{"formula": "HfTaSi₂C₄(112̄0) surface", "sg": "P3m1", "case": "6.5 Å slab", "xc": "GGA-PBEsol", "E_vac − E_VBM [eV]": 3.97}
{"formula": "Sn3SiO8", "sg": "P3m1", "xc": "MS2", "atomic volume [Å^3/atom]": 25.4}
{"formula": "Sc₆ZrSe₈", "sg": "I4/mmm", "case": "neutral Zr interstitial, supercell of 30 atoms", "xc": "optPBE-vdW", "average DOS within approximately ±0.4 eV of the Fermi level [states/eV per atom]": 0.570}
{"formula": "YLuO₃(0001) surface", "sg": "R3̄", "case": "5.0 Å slab", "xc": "GGA-PBEsol", "CBM depth below vacuum [eV]": 1.25}
{"formula": "Zr₅CuSb₃", "sg": "P6₃/mcm", "case": "neutral Sb-on-Cu antisite, supercell of 36 atoms", "xc": "r2SCAN+D3(BJ)+SOC", "average DOS within approximately ±0.4 eV of the Fermi level [states/eV per atom]": 0.499}
{"formula": "Mg₂IrSi₂", "sg": "P4/mbm", "case": "neutral Ir vacancy, 40-atom supercell, referenced to the pure elements", "xc": "PET-OMAD-S (machine-learned potential)", "E_f [eV]": 3.60}
{"formula": "Ta₈Ni₃Pt", "sg": "P422", "xc": "r²SCAN", "volumetric mass density [g/cc]": 15.74, "average nearest-neighbour interatomic distance [Å]": 2.556, "unit-cell parameter a [Å]": 6.250, "c lattice constant [Å]": 4.911, "mean interatomic distance between nickel and its 10 nearest neighbouring atoms [Å]": 2.603, "mean interatomic distance between platinum and its 10 nearest neighbouring atoms [Å]": 2.656}
{"formula": "Cu₂ZrF₈(101) surface", "sg": "I422", "case": "9.4 Å slab", "xc": "GGA-PBEsol", "largest atomic spin magnetic moment [μB]": 0.715}
{"formula": "HfNi₄Al₃", "sg": "P4/mmm", "case": "neutral Al-on-Hf antisite, supercell of 32 atoms", "xc": "rev-vdW-DF2", "average DOS within approximately ±0.4 eV of the Fermi level [states/eV per atom]": 0.500}
{"formula": "Pd3NiGe8", "sg": "C2", "xc": "r²SCAN", "mean interatomic distance between palladium and its 9 nearest neighbouring atoms [Å]": 2.641}
{"formula": "greenockite (cadmium(II) sulfide)", "case": "substitutional Ir impurity at the Cd site, 1-in-18 replacement", "xc": "r²SCAN", "total spin magnetic moment of the cell [μB]": 3, "largest atomic spin magnetic moment [μB]": 1.604}
{"formula": "Ba₃Hf₂ZrP₆", "sg": "C2/m", "xc": "HSE", "formation energy per atom [eV per atom]": -1.29}